Simulation summary

Formula & Symmetry & System & Theory & Density of states N(E) averaged over approximately E$_{F}$ ± 0.4 eV [states/eV per atom] \\
\hline
NiCu3 & R-3m & Pt substituting for Cu (site 3 of 4), 16.7% Pt & LDA & 0.764 \\